First-principles data

r2SCAN meta-GGA gives a film with its surfaces parallel to the (100) planes of Cr₅Mn (slab thickness ca. 13 Å, Miller indices {100} in the underlying cubic lattice, Fe substitution at the outermost Cr positions) (remark: doubtful) a work function of 3.9 eV. HSE12+SOC gives a (101) film of Mg2HfZn3 (about 12 Å thick ({310} on the underlying cubic axes), with Li for the outermost Mg) a work function of 3.6 eV. r2SCAN+rVV10 gives a (1 1 0)-oriented surface of Sc₄AsSe₄ in I4/m (thickness t = 12.0 Å) a work function of 3.8 eV. DFT (PBEsol) gives a (1 0 0)-oriented surface of HfCuSiAs in P4/nmm (thickness t = 3.6 Å) a work function of 4.8 eV. DFT (PBEsol) predicts that the (110) surface of AuAg4 in I4/mmm (6.1 Å film) has a work function of 4.6 eV. SG4 gives Sb at the Se position (Sb_Se) (site 1 of 2) in a sheet of Ge₄SSe₂Te (1/8 substitution) (remark: doubtful) a work function of 4.2 eV. HSE06 hybrid DFT predicts that a film with its surfaces parallel to the (100) planes of Pd₄Au₅ (slab thickness ca. 8 Å, Miller indices {110} in the underlying cubic lattice, Zn substitution at the outermost Au positions) has a work function of 4.6 eV. HSE03 gives a film with its surfaces parallel to the (110) planes of Hf₃RhCu₂ (slab thickness ca. 9 Å, Miller indices {110} in the underlying cubic lattice, Ni substitution at the outermost Cu positions) a work function of 4.0 eV. r2SCAN meta-GGA predicts that a (1 0 0)-oriented surface of SrRhGa in P4/nmm (thickness t = 8.7 Å) has a work function of 3.0 eV. HSE06 hybrid DFT gives the (10-10) surface of Ti3Co2Al3 in P-62m (11.6 Å film) a work function of 4.1 eV. DFT-LDA gives a film with its surfaces parallel to the (010) planes of Co₂Ni₃As₂ (with a thickness of about 11 Å, orientation given in the ordered crystal's own axes) a work function of 4.2 eV. HSEsol gives a (1 1 0)-oriented surface of NbNi₂ in Cmcm (thickness t = 7.7 Å) a work function of 3.6 eV. r2SCAN+D3(BJ) gives a (112̄0)-oriented surface of BaCaPt₂Ga₂ in P3̄m1 (thickness t = 8.8 Å) a work function of 3.0 eV. r2SCAN meta-GGA gives a sheet of ReOF2 in C2/m (2 layers) (remark: doubtful) a work function of 7.1 eV. r2SCAN meta-GGA predicts that a (1 1 0)-oriented surface of ZrNi₂Sn in Fm3̄m (thickness t = 6.6 Å) has a work function of 4.1 eV. HSE06 hybrid DFT gives a (112̄0)-oriented surface of Mo₃Ru₂Ni in P6̄m2 (thickness t = 6.8 Å) a work function of 4.2 eV. DFT (PBEsol) predicts that a (1 1 0)-oriented surface of InGa₂Sb₃ in C222₁ (thickness t = 12.0 Å) has a work function of 4.2 eV. DFT-LDA predicts that a (0 0 1)-oriented surface of CrGe₂ in Pnma (thickness t = 16.3 Å) has a work function of 3.7 eV. DFT (PBEsol) gives a (1 0 0)-oriented surface of HfTiB₄ in I4̄m2 (thickness t = 6.4 Å) a work function of 4.6 eV. OFR2 predicts that a (1 0 0)-oriented surface of CaMg₂Cu₂ in I4/mmm (thickness t = 8.3 Å) has a work function of 3.6 eV. r2SCAN+SOC predicts that a (1 0 0)-oriented surface of TaNb₆Mo₂ in C2/m (thickness t = 4.9 Å) has a work function of 3.5 eV. vdW-DF-cx predicts that a (1 1 0)-oriented surface of Ag₃CuAl₃ in I4mm (thickness t = 4.2 Å) has a work function of 4.1 eV. DFT-LDA gives a (1 0 0)-oriented surface of BaPtAuBiSb in P2₁/m (thickness t = 9.8 Å) a work function of 3.9 eV. vdW-DF3-opt1 predicts that a (112̄0)-oriented surface of Ta₃MoGa₂C₂ in P3m1 (thickness t = 7.7 Å) has a work function of 4.2 eV.